Al substituting for Ru at the coincidence interface of RuAl(110) with Ti-terminated TiN(111), substituting for Ru 1.1 Å from the interface plane, one antisite atom per 1.64 nm², matched at 13:21 surface cells, rotated by 11.3°, TiN strained by 1.7% and -1.2% by r2SCAN (remark: not checked against measurements; an idealized interface, with no sites tried inside the TiN) → impurity segregation energy with respect to a substitutional lattice site in bulk RuAl (negative if bound) 0.08 eV
Cl substituting for Al at the Σ7 (321)[-111] symmetric tilt grain boundary in CsCl-type RuAl, substituting on the most open Al site, one solute atom per 1.00 nm² by r2SCAN (remark: not checked against measurements) → impurity segregation energy with respect to a substitutional lattice site in bulk RuAl (negative if bound) -1.04 eV
S substituting for Ru at the metastable form of the coincidence interface of RuAl(110) with O-terminated α-quartz SiO2(0001), substituting on the most compressed Ru site, one solute atom per 1.26 nm², matched at 10:6 surface cells, rotated by 0°, SiO2 strained by 1.1% and -1% by r2SCAN (remark: not checked against measurements; an idealized interface, with no sites tried inside the SiO2; the partner has distorted; the clean interface may be only metastable; a lower, rearranged form isn't counted; the host has moments that may be an artifact; the interface was relaxed in a higher electronic state; the solute relaxes over 1 Å off that site) → impurity segregation energy with respect to a substitutional lattice site in bulk RuAl (negative if bound) -1.62 eV